hydroxylated (1̄11) surface of monoclinic ZrO₂ with 4.5 bridging OH groups per nm², surface Zr atom (bonded to 6 O, and to S of the adsorbate; 1.6 Å below the adsorbate-free surface's top heavy atom) beside intact adsorbed HexSH, coverage 0.75 per nm² | r²SCAN ΔSCF on r²SCAN+rVV10 geometries (remark: its lab check passed, but had no case like this; at best metastable, as a reacted form is lower; less sure for a transition metal in a compound) | ΔBE(Zr 3d5/2) vs. the substrate peak -0.29 eV | initial-state term of ΔE_B(Zr 3d5/2) relative to the substrate line -0.33 eV | final-state relaxation term in BE(Zr 3d5/2) − BE(substrate Zr 3d5/2) 0.04 eV